Computed values

IrSc6Te2 (P31m), chlorine dopant on a tellurium site (Cl_Te), 1 of 12 replaced / r²SCAN / lattice constant a: 7.713 Å / lattice constant c: 3.822 Å / mean distance from the doped site to its 9 nearest neighbours: 3.150 Å / change in volume per atom: 0.247 %
YSeO3F (010) (P21/m), 7.0 Å slab / r2SCAN+D3(BJ)-ATM / ionization energy: 6.91 eV